DFT results

Cd2 Mg1 O6 Zn3 (P31m, no. 157)
functional: SevenNet-0 (machine-learned potential)
E_form: -1.50 eV/atom

Ge9 Si1 (R3m, no. 160), substitutional In on the Si site (In_Si), substitution level 1/4
functional: PBEsol
unit-cell edge length a: 4.011 Å
c: 49.16 Å
⟨d⟩ from the doped site to its 4 NNs: 2.566 Å
relative change in volume per atom: 1.481 %

monoclinic lithium zirconate(010) (C2/c, no. 15), 9.1 Å thick
functional: r2SCAN
ionization potential (IP): 5.69 eV

RuIr (R-3m), (11-20) surface, 5.4 Å film
functional: revPBE
DOS within ~0.2 eV of E_F: 1.275 states/eV per atom

As2 Ba2 Mn3 O2 (I4̄m2, no. 119)
functional: PBEsol
DOS within ~0.4 eV of E_F: 0.379 states/eV per atom
maximum spin magnetic moment on a single atom: 3.425 Bohr magnetons

Br4 Cl1 Na5 (I4/mmm, no. 139)
functional: SevenNet-0 (machine-learned potential)
V/N: 26.6 Å³/atom

Mo1 Nb1 W1, slab model of the (010) surface, thickness: approx. 9 Å, indexing: ordered cell
functional: PBE
unit-cell edge length a: 3.209 Å
b-axis lattice constant: 13.61 Å
nearest-neighbor distance averaged over all atoms: 2.724 Å
thickness d from the bottommost to the topmost atom: 6.867 Å

Al5 As6 In1 (P3̄m1, no. 164)
functional: PBE
unit-cell edge length a: 3.836 Å
c: 18.43 Å

cubic zirconium nitride(110), 11.4 Å thick
functional: PBE
DOS within ~0.2 eV of E_F: 0.433 states/eV per atom

Al1 Ge2 Sb1 Te5 (P3m1, no. 156), neutral Te-on-Al antisite (Te_Al), calculated in a cell of 36 atoms
functional: rev-vdW-DF2
remark: doubtful
total magnetization of the cell: 0.437 Bohr magnetons
maximum spin magnetic moment on a single atom: 0.050 Bohr magnetons

Al5 As2 P3(112̄0) (R3m, no. 160), 4.0 Å thick
functional: HSE03
calculated direct gap E_g,dir: 2.720 eV

Ga1 In2 Sb3(100) (I4̄m2, no. 119), 9.0 Å thick
functional: LDA
remark: doubtful: it includes the strain energy of another functional's geometry
surface energy γ: 0.58 J m⁻²